Crystal, Case, Method, Remark, Result
gaseous Pd(allyl)(OH), name: (allyl)(hydroxo)palladium, ωB97X-D3(BJ), -, Hirshfeld charge q(Pd) 0.57 e; Hirshfeld charge of the allyl group -0.14 e; Hirshfeld charge of the hydroxo ligand -0.43 e
gaseous PdF4⁻, "doublet, anion of: palladium tetrafluoride", ωB97X-D3(BJ), -, Hirshfeld charge q(Pd) 0.84 e; minimum Hirshfeld charge on a single F atom -0.51 e; Hirshfeld charge of the most positive fluorine atom -0.41 e; Hirshfeld spin population on the Pd atom 0.75; lowest Hirshfeld spin population on a single F atom -0.01; maximum Hirshfeld spin population on a single F atom 0.13
gaseous PdBr⁻, "singlet, anion of: palladium monobromide", ωB97X-D3(BJ), -, Hirshfeld charge q(Pd) -0.24 e; Hirshfeld charge q(Br) -0.76 e
gaseous PdO(OH)⁻, "triplet, anion of: hydroxooxopalladium", ωB97X-D3(BJ), -, Hirshfeld charge q(Pd) 0.17 e; Hirshfeld (stockholder) charge of the terminal O directly attached to the central Pd -0.59 e; Hirshfeld charge of the hydroxo ligand -0.58 e; Hirshfeld spin population on the Pd atom 0.97; net Hirshfeld spin population at the lone O ligand of the central Pd 0.93; integrated spin density on the OH ligand (Hirshfeld partitioning) 0.10
gaseous PdF4⁺, "doublet, in loosely held pieces, cation of: palladium tetrafluoride", ωB97X-D3(BJ), a ground state's spin is unsure, Hirshfeld charge q(Pd) 1.16 e; minimum Hirshfeld charge on a single F atom -0.16 e; Hirshfeld charge of the most positive fluorine atom 0.10 e; Hirshfeld spin population on the Pd atom 0.70; lowest Hirshfeld spin population on a single F atom 0.00; maximum Hirshfeld spin population on a single F atom 0.15
gaseous PdCl2⁻, "doublet, anion of: palladium dichloride", ωB97X-D3(BJ), -, Hirshfeld charge q(Pd) 0.33 e; q_Hirshfeld per Cl atom -0.66 e; Hirshfeld spin population on the Pd atom 0.92; Hirshfeld spin population per Cl atom 0.04
gaseous Pd(CO)4⁺, "doublet, cation of: tetracarbonylpalladium", ωB97X-D3(BJ), -, Hirshfeld charge q(Pd) 0.58 e; net Hirshfeld charge of each carbonyl (CO) ligand 0.10 e; Hirshfeld spin population on the Pd atom 0.70; Hirshfeld spin population on each CO ligand 0.08
gaseous Pd(PF3)3⁺, "doublet, cation of: tris(trifluorophosphine)palladium", ωB97X-D3(BJ), -, Hirshfeld charge q(Pd) 0.43 e; Hirshfeld charge on each trifluorophosphine ligand 0.19 e; Hirshfeld spin population on the Pd atom 0.64; lowest Hirshfeld spin population on one trifluorophosphine ligand 0.11; highest Hirshfeld spin population on one trifluorophosphine ligand 0.15